| compound | system | functional | remark | result |
|---|---|---|---|---|
| hydroxylated (0001) surface of α-Al2O3 with a bridging OH density of 15.3 nm⁻² | reaction Ru(dmbd)(CO)3 → Ru(dmbd)(CO)2* + CO (neutral ligand's displacement; dmbd = 2,3-dimethylbutadiene), periodic surface cell, 1.37 nm² | ωB97M-V//r²SCAN+rVV10 | not checked against measurements | E_ads of the unreacted molecule (negative = bound) -0.67 eV; net reaction energy including product desorption, from separated reactants to separated products 0.36 eV; reaction energy for the lowest-energy site found, between separated reactants and separated products 0.20 eV; reaction energy excluding product desorption (separated reactants to adsorbed products) 0.12 eV; desorption energy of the volatile product 0.24 eV |
| hydroxylated monoclinic ZrO2(-111), with 4.5 bridging OH per nm² | etch step HF(g) → F (on 1 Zr) + H (on 1 O) (HF splitting its H-F bond, starting over Zr and O), 1.33 nm² cell | r²SCAN+rVV10 | not checked against measurements | adsorption energy ΔE_ads of the unreacted species (more negative = more strongly bound) -0.99 eV; relative energy of the product (separated reactants = 0) -1.37 eV |
| bare anatase TiO2 (101) slab | etch step HBr(g) → Br (on 1 Ti) + H (on 1 O) (HBr splitting its H-Br bond, starting over Ti and O), 1.16 nm^2 surface supercell | RPBE//r²SCAN+rVV10 | not checked against measurements | adsorption energy E_ads prior to reaction, with negative values for exothermic adsorption 0.05 eV; energy of reaction, separated reactants to product -0.44 eV |
| noncrystalline SiO2 surface with 4.1 OH per 100 Å² | etch step (*O)SiF3 + MeOH(g) → *OH + SiF3(OCH3)(g) (MeOH breaking the last Si-O back bond; once the site has reacted with 2 HF), initial d(Si-F) = 1.56, 1.57, 1.57 Å and d(Si-O) = 1.60 Å at the reacting Si, 1.60 Å bond broken, cell area 1.45 nm² | HSE06-D3(BJ)//r²SCAN+rVV10 | not checked against measurements; one patch of a glass that a learned potential made; one site of one small amorphous model; the surface is metastable, as it has a lower form | adsorption energy ΔE_ads of the unreacted species (more negative = more strongly bound) -0.65 eV; reaction energy ΔE_r (free reactants → free products) 0.34 eV; net energy change from separated reactants to separated products at the best site located 0.14 eV; final-state energy relative to the separated reactants (products still adsorbed) -0.33 eV |
| non-crystalline InGaZnO4 with 6.9 surface OH per nm² | reaction O-Ta(NMe2)4* + H2O → O-Ta(NMe2)3(OH)* + HNMe2 (co-reactant's ligand exchange; following O-H* + Ta(NMe2)5 → O-Ta(NMe2)4* + HNMe2; the grafted Ta is bonded to two O of the surface), periodic surface cell, 1.16 nm² | RPBE//r²SCAN+rVV10 | not checked against measurements; one patch of a glass that a learned potential made | E_ads of the unreacted molecule (negative = bound) -0.22 eV; net reaction energy including product desorption, from separated reactants to separated products -1.19 eV; reaction energy excluding product desorption (separated reactants to adsorbed products) -1.12 eV; desorption energy of the volatile product -0.07 eV |
| 2×2-reconstructed GaN(0001) surface with N adatoms and H coverage | reaction SiH4(g) + H* → SiH3* + H2(g) (exchange with a surface group; the molecule's Si atom gives one of its own H atoms to the leaving group, and takes the surface's) at a surface N adatom, periodic surface cell, 1.05 nm² | ωB97M-V//r²SCAN+rVV10 | not checked against measurements | E_ads of the unreacted molecule (negative = bound) -0.29 eV; net reaction energy including product desorption, from separated reactants to separated products -0.51 eV |
| bare rhenium (0001) facet | etch step HF(g) → F (on 3 Re) + H (on 3 Re) (HF breaking its H-F bond), 1.05 nm^2 surface supercell | rev-vdW-DF2//r²SCAN+rVV10 | not checked against measurements | adsorption energy E_ads prior to reaction, with negative values for exothermic adsorption -0.22 eV; energy of reaction, separated reactants to product -1.20 eV |
| Cl-covered Si0.5Ge0.5(001)-2×1, strained to the lattice of Si (−2.0%) | reaction SiH4(g) + Cl* → H* + SiH3Cl(g) (exchange with a surface group; the two bonds swap partners) at a surface Si atom, 2.36 nm² cell | ωB97M-V//r²SCAN+rVV10 | not checked against measurements; one random arrangement of the alloy | E_ads of the unreacted molecule (negative = bound) -0.15 eV; net reaction energy including product desorption, from separated reactants to separated products -0.02 eV; reaction energy excluding product desorption (separated reactants to adsorbed products) -0.20 eV; desorption energy of the volatile product 0.17 eV |
| Si(111) with one H bonded to every outermost Si atom | etch step (*Si)3SiH + Br2(g) → (*Si)2SiHBr + *SiBr (Br2 breaking the Si-Si back bond), 1.15 nm^2 surface supercell | r²SCAN+rVV10 | not checked against measurements | adsorption energy E_ads prior to reaction, with negative values for exothermic adsorption -0.30 eV |
| hydroxylated wurtzite ZnO(10-10), with 3.0 terminal OH, 3.0 bridging OH and 3.0 H2O per nm² | reaction O-H* + Hf(NEtMe)4 → O-Hf(NEtMe)3* + HNEtMe (first ligand exchange), periodic surface cell, 1.34 nm² | RPBE//r²SCAN+rVV10 | not checked against measurements | E_ads of the unreacted molecule (negative = bound) 1.32 eV; net reaction energy including product desorption, from separated reactants to separated products -0.25 eV; reaction energy for the lowest-energy site found, between separated reactants and separated products -0.40 eV; reaction energy excluding product desorption (separated reactants to adsorbed products) 0.96 eV |
| bare ruthenium (0001) facet | etch step HCl(g) → Cl (on 3 Ru) + H (on 3 Ru) (HCl breaking its H-Cl bond), 1.01 nm^2 surface supercell | r²SCAN+rVV10 | not checked against measurements | adsorption energy E_ads prior to reaction, with negative values for exothermic adsorption -0.46 eV; energy of reaction, separated reactants to product -2.53 eV |
| Ge(100)-(2×1):H with one H per dimer atom | etch step (*Ge)2(*GeH)GeH + NH3(g) → (*Ge)2GeH(NH2) + *GeH2 (NH3 breaking the Ge-Ge dimer bond), supercell cross-section 1.28 nm² | HSE06-D3(BJ)//r²SCAN+rVV10 with a ωB97M-V cluster correction | not checked against measurements | adsorption energy ΔE_ads of the unreacted species (more negative = more strongly bound) -0.22 eV; relative energy of the product (separated reactants = 0) 0.27 eV |
| bare (0001) surface of β-Si3N4 | etch step *NH + HBr(g) → Br (on 1 Si) + *NH-H (HBr splitting its H-Br bond; once the site has reacted with 1 HBr), supercell cross-section 1.50 nm² | r²SCAN+rVV10 | not checked against measurements; the surface is metastable, as it has a lower form | adsorption energy ΔE_ads of the unreacted species (more negative = more strongly bound) -0.87 eV; relative energy of the product (separated reactants = 0) -2.00 eV |
| 4H-SiC(0001) with all surface Si atoms passivated by one OH each | etch step (*C)3Si(OH) + H2O(g) → (*C)2Si(OH)2 + *CH (H2O breaking the Si-C back bond), supercell cross-section 0.98 nm² | r²SCAN+rVV10 | not checked against measurements; on the hexagonally stacked one of this polytype's two terraces | adsorption energy ΔE_ads of the unreacted species (more negative = more strongly bound) -0.49 eV; relative energy of the product (separated reactants = 0) 1.80 eV; reaction energy E_rxn of product formation at the best site located, referenced to infinitely separated reactants 1.67 eV |
| 2×1 reconstruction of the clean Si(001) surface | reaction PH3(g) → PH2* + H* (dissociative adsorption; PH2 goes to the Si atom and H to the Sn atom) at the two atoms of one dimer (bare Si and bare Sn), periodic surface cell, 2.36 nm² | rev-vdW-DF2//r²SCAN+rVV10 | not checked against measurements | E_ads of the unreacted molecule (negative = bound) -1.24 eV; product energy referenced to the separated reactants -1.28 eV; E_rxn at the most stable site found (product vs. separated reactants) -1.41 eV |
| bare WC(0001), ending in W | etch step NF3(g) → F (on 3 W) + NF2 (on 1 W) (NF3 breaking its N-F bond), 0.88 nm^2 surface supercell | r²SCAN+rVV10 | not checked against measurements | adsorption energy E_ads prior to reaction, with negative values for exothermic adsorption -0.59 eV; energy of reaction, separated reactants to product -4.16 eV |